Simulation summary

gaseous FeH2, name: iron dihydride; r²SCAN-D4//ωB97X-D3(BJ) (remark: not checked against measurements); vertical ionization energy 9.69 eV; adiabatic IE with rearrangement upon ionization 7.80 eV; EA_v 1.27 eV; adiabatic electron affinity 1.26 eV; VDE (anion) 1.28 eV
gaseous ZrEtCl2, name: dichloro(ethyl)zirconium; r²SCAN-D4//ωB97X-D3(BJ) (remark: not checked against measurements); vertical ionization energy 6.87 eV; IE_ad 6.76 eV; EA_v 0.44 eV
gaseous TiCl3(OSiMe3), name: trichloro(trimethylsiloxo)titanium; ωB97M-V//ωB97X-D3(BJ) (remark: not checked against measurements); vertical ionization energy 10.77 eV; IE_ad 9.68 eV; EA_v 1.77 eV; adiabatic electron affinity 2.54 eV; VDE (anion) 3.18 eV
gaseous BMe(OiPr), name: isopropoxo(methyl)boron; PBE0-D3(BJ)//ωB97X-D3(BJ) (remark: not checked against measurements); vertical ionization energy 7.25 eV; IE_ad 5.51 eV; adiabatic electron affinity 0.01 eV; VDE (anion) 0.29 eV
gaseous SnEt, name: ethyltin; r²SCAN-D4//ωB97X-D3(BJ) (remark: not checked against measurements); vertical ionization energy 6.82 eV; IE_ad 6.79 eV; EA_v 1.05 eV; adiabatic electron affinity 1.10 eV; VDE (anion) 1.11 eV
gaseous Rh(OMe), name: methoxorhodium; B2GP-PLYP-D3(BJ)//ωB97X-D3(BJ) (remark: not checked against measurements); vertical ionization energy 8.05 eV; adiabatic IE with rearrangement upon ionization 7.01 eV; EA_v 0.85 eV
gaseous TeCl(OiPr), name: chloro(isopropoxo)tellurium; B2GP-PLYP-D3(BJ)//ωB97X-D3(BJ) (remark: not checked against measurements); vertical ionization energy 8.28 eV; EA_v 0.35 eV; adiabatic electron affinity 1.95 eV; VDE (anion) 3.21 eV
gaseous SiH2(NMe3), name: dihydrido(trimethylamine)silicon; r²SCAN-D4//ωB97X-D3(BJ) (remark: not checked against measurements); vertical ionization energy 7.01 eV; IE_ad 6.40 eV
gaseous Mo(C6H6)2, name: bis(benzene)molybdenum; PBE0-D3(BJ)//ωB97X-D3(BJ) (remark: not checked against measurements); vertical ionization energy 5.27 eV; IE_ad 5.31 eV
gaseous SiHClI2, name: chlorodiiodosilane; ωB97M-V//ωB97X-D3(BJ); vertical ionization energy 9.69 eV
gaseous SiMe2(nPr), name: dimethyl(propyl)silicon; ωB97M-V//ωB97X-D3(BJ) (remark: not checked against measurements); vertical ionization energy 6.92 eV; IE_ad 5.84 eV; EA_v 0.30 eV; VDE (anion) 1.51 eV
gaseous OsBr3, name: osmium tribromide; B2GP-PLYP-D3(BJ)//ωB97X-D3(BJ) (remark: not checked against measurements); vertical ionization energy 8.75 eV; IE_ad 8.21 eV; EA_v 2.60 eV; adiabatic electron affinity 2.98 eV; VDE (anion) 3.64 eV
gaseous Y(NH2)2, name: diamidoyttrium; PBE0-D3(BJ)//ωB97X-D3(BJ) (remark: not checked against measurements); vertical ionization energy 5.56 eV; IE_ad 5.47 eV; EA_v 0.62 eV; adiabatic electron affinity 0.67 eV; VDE (anion) 0.67 eV
gaseous GeMe3(CH2tBu), name: trimethyl(neopentyl)germane; ωB97M-V//ωB97X-D3(BJ) (remark: not checked against measurements); vertical ionization energy 9.45 eV; IE_ad 8.44 eV
gaseous WF3, name: tungsten trifluoride; ωB97M-V//ωB97X-D3(BJ) (remark: not checked against measurements; a ground state's spin is unsure); vertical ionization energy 9.07 eV; EA_v 1.23 eV; adiabatic electron affinity 1.26 eV
gaseous Sn(OH), name: hydroxotin; r²SCAN-D4//ωB97X-D3(BJ) (remark: not checked against measurements); vertical ionization energy 6.97 eV; IE_ad 6.79 eV; EA_v 0.87 eV; adiabatic electron affinity 0.97 eV; VDE (anion) 1.02 eV
gaseous CH3Br, name: bromomethane; r²SCAN-D4//ωB97X-D3(BJ) (remark: this method's mean absolute error is over its lab check's limit); vertical ionization energy 10.38 eV
gaseous AlF3(thf), name: trifluoro(tetrahydrofuran)aluminium; ωB97M-V//ωB97X-D3(BJ) (remark: not checked against measurements); vertical ionization energy 11.81 eV; adiabatic IE to a weakly bound cationic complex of fragments 10.60 eV; adiabatic electron affinity (rearranged anion) 1.13 eV; anion VDE (rearranged anion structure) 4.26 eV
gaseous GeS2, name: germanium disulfide; B2GP-PLYP-D3(BJ)//ωB97X-D3(BJ) (remark: spin-contaminated); vertical ionization energy 10.03 eV
gaseous W(NtBu)2(NMe2)2, name: bis(tert-butylimido)bis(dimethylamido)tungsten (BTBMW); r²SCAN-D4//ωB97X-D3(BJ) (remark: not checked against measurements); vertical ionization energy 6.68 eV; IE_ad 6.72 eV; adiabatic electron affinity 0.01 eV; VDE (anion) 0.97 eV
gaseous Mn(OH), name: hydroxomanganese; PBE0-D3(BJ)//ωB97X-D3(BJ) (remark: not checked against measurements); vertical ionization energy 7.62 eV; IE_ad 7.48 eV; EA_v 0.73 eV; adiabatic electron affinity 0.82 eV; VDE (anion) 0.88 eV
gaseous AlMeEt, name: ethyl(methyl)aluminium; ωB97M-V//ωB97X-D3(BJ) (remark: not checked against measurements); vertical ionization energy 6.77 eV; EA_v 0.67 eV; adiabatic electron affinity 0.98 eV; VDE (anion) 1.18 eV
gaseous Hf(GeH3)Cl3, name: trichloro(germyl)hafnium; B2GP-PLYP-D3(BJ)//ωB97X-D3(BJ) (remark: not checked against measurements); vertical ionization energy 9.66 eV; IE_ad 8.93 eV; EA_v 0.89 eV; adiabatic electron affinity 1.28 eV; VDE (anion) 2.02 eV
gaseous Co(OMe), name: methoxocobalt; CCSD(T)//ωB97X-D3(BJ) (remark: not checked against measurements; a ground state's spin is unsure; not a one-electron transition, so may not be a spectrum's first strong band); vertical ionization energy 7.72 eV
gaseous GaH2(NMe2), name: (dimethylamido)dihydridogallium; B2GP-PLYP-D3(BJ)//ωB97X-D3(BJ); vertical ionization energy 8.33 eV
gaseous GaF2(OH), name: difluoro(hydroxo)gallium; ωB97M-V//ωB97X-D3(BJ) (remark: not checked against measurements); vertical ionization energy 12.88 eV; IE_ad 11.86 eV; EA_v 0.28 eV; adiabatic electron affinity 1.38 eV; VDE (anion) 2.73 eV
gaseous SiPh, name: phenylsilicon; ωB97M-V//ωB97X-D3(BJ) (remark: not checked against measurements); vertical ionization energy 6.57 eV; IE_ad 6.37 eV; EA_v 1.04 eV; adiabatic electron affinity 1.12 eV; VDE (anion) 1.10 eV
gaseous SiF2Cl2, name: dichlorodifluorosilane; ωB97M-V//ωB97X-D3(BJ); vertical ionization energy 12.52 eV; IE_ad 11.94 eV; adiabatic electron affinity 0.45 eV
gaseous MgClBr, name: bromochloromagnesium; ωB97M-V//ωB97X-D3(BJ); vertical ionization energy 10.90 eV
gaseous Ir(EtCp)(C2H4), name: (ethylcyclopentadienyl)(ethylene)iridium; ωB97M-V//ωB97X-D3(BJ) (remark: not checked against measurements); vertical ionization energy 7.01 eV; IE_ad 6.66 eV; EA_v 0.52 eV; adiabatic electron affinity 0.86 eV; VDE (anion) 1.12 eV
gaseous WF3Cl, name: chlorotrifluorotungsten; PBE0-D3(BJ)//ωB97X-D3(BJ) (remark: not checked against measurements; a ground state's spin is unsure); vertical ionization energy 9.29 eV; IE_ad 8.37 eV; EA_v 1.74 eV; adiabatic electron affinity 2.28 eV
gaseous GeH2(GeH3), name: (germyl)dihydridogermanium; CCSD(T)//ωB97X-D3(BJ) (remark: not checked against measurements); vertical ionization energy 8.18 eV; IE_ad 7.46 eV; EA_v 1.31 eV; adiabatic electron affinity 2.08 eV; VDE (anion) 2.77 eV